Simulation summary

Calculations on [Zn(C2H6O2)(H2O)4]²⁺(aq) (octahedral, singlet, ligand bound by 2 alcohol OH, protonated at coordinated alcohol O ×2; ligand, in any protonation state: ethylene glycol) with B3LYP-D4/C-PCM with no outer waters yield a bond length from Zn to the ligand's alcohol OH of 2.147 Å, a shortest Zn–O_w bond distance of 2.102 angstrom and a d_max(Zn–OH2) of 2.123 angstrom.